rhombohedral Sc₄Pd₂CuAu [R3̄m]
functional: r²SCAN
field gradient Vzz (Au): -1.58 ×10²¹ V/m²
field gradient's asymmetry (Au): 0.00
quadrupole coupling size (Au): 20.8 MHz
highest NQR line (Au): 10.4 MHz

PdIrSbO6 [P-31c]
functional: r²SCAN
field gradient Vzz (Ir): 3.31 ×10²¹ V/m²
field gradient's asymmetry (Ir): 0.00
quadrupole coupling size (Ir): 65.2 MHz
highest NQR line (Ir): 32.6 MHz

hexagonal LaPt₃In₃ [P6₃/m]
functional: r²SCAN
field gradient Vzz (La): 1.19 ×10²¹ V/m²
quadrupole coupling size (La): 5.95 MHz
highest NQR line (La): 1.28 MHz
field gradient Vzz (Pt): 32.0 ×10²¹ V/m²
field gradient's asymmetry (Pt): 0.36

tetragonal Ba₉Mg₄N [I4/m]
functional: r²SCAN
field gradient Vzz (Mg): 0.37 ×10²¹ V/m²
field gradient's asymmetry (Mg): 0.59
quadrupole coupling size (Mg): 1.77 MHz
highest NQR line (Mg): 0.502 MHz
field gradient Vzz (N): 2.78 ×10²¹ V/m²
field gradient's asymmetry (N): 0.01

hexagonal La₆NiAs₂ [P6̄2m]
functional: r2SCAN+rVV10
field gradient Vzz (Ni): 4.43 ×10²¹ V/m²
field gradient's asymmetry (Ni): 0.06
quadrupole coupling size (Ni): 17.4 MHz
highest NQR line (Ni): 8.69 MHz
field gradient Vzz (As): -2.24 ×10²¹ V/m²
field gradient's asymmetry (As): 0.33

Sr3Au4In [Immm]
functional: r²SCAN
field gradient Vzz (Au): -30.7 ×10²¹ V/m²
field gradient's asymmetry (Au): 0.26
quadrupole coupling size (Au): 406 MHz
highest NQR line (Au): 205 MHz

orthorhombic CaAuSn [Imm2]
functional: r²SCAN
field gradient Vzz (Au): 39.2 ×10²¹ V/m²
field gradient's asymmetry (Au): 0.05
quadrupole coupling size (Au): 518 MHz
highest NQR line (Au): 259 MHz

orthorhombic K₂Ir(NH₃)Cl₅ [Pnma]
functional: r²SCAN
field gradient Vzz (Ir): -12.8 ×10²¹ V/m²
field gradient's asymmetry (Ir): 0.09